Crystal	Symmetry	System	Theory	Remark	Result
PbSi7	P-43m	-	DFT-PBEsol	-	total magnetic moment per atom 0.00 Bohr magnetons per atom
Nb2C	P-3m1	(0001) surface	DFT-r2SCAN	on (0001), with the saddle 0.56 eV below the gas	ΔE‡_diss from H2(g) (r²SCAN) 0 eV
Ti3Zn2Ga	Cmmm	-	DFT-PBEsol	-	weighted surface energy of the Wulff shape 1.99 J m⁻²; flatness of the Wulff polyhedron 1; Wulff shape elongation 1.09; sphericity of the Wulff shape 0.94; formation energy of a 5 nm nanoparticle -0.096 eV/atom
(20-21)-oriented Hf2Fe3Si surface	P63/mmc	-	DFT-r2SCAN	-	surface energy σ 2.58 J m⁻²
Ca2Ta2O7	Fd-3m	-	DFT-HSE06	-	HSE06 Fermi surface complexity factor for electrons 1.8; m_e* (HSE06, lightest direction) 0.91 mₑ; maximum eigenvalue of the electron effective mass tensor at the HSE06 level 0.91 mₑ; minimum vertical separation between the two lowest conduction bands near the CBM (HSE06) 0.00 eV; assured electron complexity factor (HSE06) 1.8; assured m*_DOS,e (HSE06) 1.33 mₑ
La8Ir24Ga15Al	Cmm2	-	DFT-r2SCAN	-	shear elastic modulus 92 GPa; tensile modulus 235 GPa
rock-salt CaO	Fm-3m	O(i) defect	r2SCAN, against HSE06's band edges	-	donor CTL below the CB minimum 4.74 eV; defect acceptor level above the valence band edge 3.34 eV; ionization energy of the deepest defect level, measured from the nearer band edge 1.98 eV
MgS	F-43m	-	G0W0 from r2SCAN	-	calculated electronic energy gap E_g in the G0W0 approximation 5.57 eV
Ho2Ni3Ga5	Cmc21	-	DFT-r2SCAN	4f levels left out	calculated band-gap energy 0.00 eV
Ta5W4	I4/mmm	(110) surface	DFT-r2SCAN	-	vacuum work function 4.87 eV
Fe6Al2B	P-62m	-	DFT-r2SCAN	-	E_form -0.17 eV/atom
ErTa2N4	Pnma	neutral v(N) defect	DFT-r2SCAN	4f moments left out	total magnetic moment difference (cell with one vacancy minus perfect cell) 0.00 Bohr magnetons
Cs2LiVO4	Cmc21	H(i) defect	derived from HSE06, and from the study of a defect (r2SCAN, against HSE06's band edges)	-	H⁺ formation energy at the hydrogen donor level 2.11 eV
GaF3	C2/m	-	DFT-r2SCAN	-	total magnetic moment per atom 0.00 Bohr magnetons per atom
Nb3N	Pnma	-	DFT-r2SCAN	-	volume 15.1 Å³/atom
Ti2Ta3W	P-1	-	DFT-r2SCAN	-	Wulff shape elongation 1; flatness of the Wulff polyhedron 1.02; surface area fraction of the dominant form on the equilibrium crystal shape 10 %; weighted surface energy of the Wulff shape 2.54 J m⁻²; formation energy of a 5 nm nanoparticle 0.337 eV/atom; sphericity of the Wulff shape 0.95
(2 1 1)-oriented K2BaSnTe4 surface	I-42m	-	r2SCAN+rVV10	-	surface energy σ 0.42 J m⁻²
MgIn2Te4	R-3m	-	r2SCAN+rVV10	-	calculated band-gap energy 0.60 eV
(0 0 1)-oriented BaIrIn4 surface	Pmma	-	DFT-r2SCAN	-	non-dissociative CH4 adsorption energy with the r2SCAN functional -0.13 eV
Y2Ru2O7	Fd-3m	-	DFT-r2SCAN	-	B_0 208 GPa
ZnSiAsP	Cc	-	DFT-HSE06	-	calculated band-gap energy 1.83 eV
HT-TiPtGe	Pnma	-	DFT-r2SCAN	-	B_0 186 GPa
Sn2Sb2Te4S	P-3m1	-	DFT-r2SCAN	-	total magnetic moment per atom 0.00 Bohr magnetons per atom
La2Cu2Ag	Cmmm	(111) surface	DFT (LDA)	-	surface energy σ 1.09 J m⁻²
BiVO4	Pbcn	(010) surface, against: water	band alignment (HSE06, as a correction to r2SCAN)	-	energy difference E_C − E(H⁺/H₂) at pH 7 (HSE06, vacuum scale) -0.42 eV; HSE06 driving force for water oxidation at pH 7 2.93 eV; limiting driving force for water splitting at pH 7 (HSE06) -0.42 eV
Fe2Ir	Cmcm	-	r2SCAN, for its lowest face	-	surface formation energy per unit area 2.18 J m⁻²; Φ 5.01 eV
ThRu2B2	Fddd	(011) surface	DFT-PBEsol	-	surface energy σ 2.41 J m⁻²
TmMn6Ga2Sn4	P6/mmm	-	DFT-r2SCAN	-	E_form -0.23 eV/atom
GdMnB4	Pbam	(211) surface	DFT-r2SCAN	-	non-dissociative NH3 adsorption energy with the r2SCAN functional -1.00 eV
Co4Pt	P21/m	-	r2SCAN+rVV10	-	volume 11.6 Å³/atom
BaSn(BO3)2	R-3	-	DFT-HSE06	-	HSE06 Fermi surface complexity factor for electrons 1.1; m_e* (HSE06, lightest direction) 0.54 mₑ; maximum eigenvalue of the electron effective mass tensor at the HSE06 level 1.35 mₑ; minimum vertical separation between the two lowest conduction bands near the CBM (HSE06) 2.14 eV; assured electron complexity factor (HSE06) 1.1; assured m*_DOS,e (HSE06) 0.70 mₑ
Ag2MgGeSe4	I-4	(101) surface	DFT-r2SCAN	-	surface energy σ 0.36 J m⁻²